r2SCAN gives NbHf2S5Te in P3m1 (remark: doubtful: it includes the strain energy of another functional's geometry) a heat of formation of -1.42 eV per atom.